Computed values

DFT-PBEsol gives Sn2SbVO6 (Pmm2, #25) (same cell size and shape as Pb2SbVO6) a mean distance to the nearest neighbour of 1.992 Å and a mean distance from the Sn site to its 6 nearest neighbours of 2.543 Å. r2SCAN+D3(BJ) predicts that Ga4TeSe3 (P-3m1) (+2.25% shear strain between [11-20] and [0001]) has a mean distance to the nearest neighbour of 2.469 Å, a shortest distance from Ga to its first shell of neighbours of 2.422 Å and a longest distance from Ga to its first shell of neighbours of 2.602 Å. DFT-PBEsol predicts that InAlO3 (I4/mcm, #140) (same cell size and shape as LaAlO3) has a mean distance to the nearest neighbour of 2.008 Å and a mean distance from the In site to its 12 nearest neighbours of 2.692 Å. DFT (LDA) predicts that RuFe3C4 (R3, #146) ((11-20) biaxial strain, ε_∥ = -2.25%, ε_⊥ = 0) has a mean distance to the nearest neighbour of 1.870 Å, a shortest distance from Ru to its first shell of neighbours of 1.944 Å and a longest distance from Ru to its first shell of neighbours of 2.019 Å.